According to PBEsol, TiW7 (Im-3m, #229) has a density of states within about 0.4 eV of the Fermi level of 0.441 states/eV per atom.
At the r2SCAN level, the (11-20) surface of BaSrPtGe (R3m) (6.6 Å film) shows a mean distance to the nearest neighbour of 2.809 Å, a distance between the film's outermost nuclei of 5.054 Å and a shortest distance between two atoms of 2.455 Å.
According to HLE17, the (11-20) surface of Mg2PbS3 (P-3m1) (5.7 Å film) has an electron affinity of 4.67 eV.
At the LDA level, YAuSi (P-62m, #189) (remark: doubtful: it includes the strain energy of another functional's geometry) shows an energy of formation of -0.89 eV per atom.
According to r2SCAN, a Co-for-Pd substitution (site 2 of 4) in Pd9AgSn2 (P4/mmm, #123) (1 out of 18) (remark: doubtful) has a net spin moment of the cell of 2.133 μB.
At the PBEsol level, the (110) surface of Cr4Ga (I4/m) (9.0 Å film) shows a work function of 3.98 eV.
According to HSE06, an Au-for-Cu substitution (next to 4 Ag, 4 Ni and 4 Sn) in Ni3Ag7Cu2Sn4 (Pm, #6) (1 out of 4) has a density of states within about 0.4 eV of the Fermi level of 0.313 states/eV per atom.
According to LDA+U, Li3SmBi2 (P-3m1) has a net moment of 0.96 μB per atom.
According to HISS, the (001) BaCdS2 surface (Pnma, #62) (13.8 Å thick film) has a computed smallest direct gap of 3.477 eV.
According to r2SCAN, HfTi2Te3 (P-62c, #190) has a volume of 22.1 Å³ per atom.
At the HSE12 level, a 2D form of AsP3 (Pm, #6) (number of layers: 2) (remark: doubtful) shows an ionization potential of 5.92 eV.
At the optB88-vdW level, Ta4Mo3 (R-3m) (remark: doubtful: it includes the strain energy of another functional's geometry) shows an energy of formation of -0.18 eV per atom.
According to PBEsol, ScFeSi (P-62m) has a net moment of 0.07 μB per atom.
According to HISS, Ge substituting for In in Y6RuIn2 (P31m) (1 in 6) (remark: doubtful: the cells may differ in a second way, such as a distortion that only some of them made, so their differences needn't come from the stated change) has a density of states within about 0.4 eV of the Fermi level of 0.724 states/eV per atom.
At the r2SCAN level, Cd substituting for Au in BaAuCu (P-6m2) (1 in 8) (remark: doubtful) shows a density of states within about 0.4 eV of the Fermi level of 0.427 states/eV per atom.
According to BEEF-vdW, the (101) surface of Y5RuCu4 (P4/mmm) (10.0 Å film) has a work function of 3.57 eV.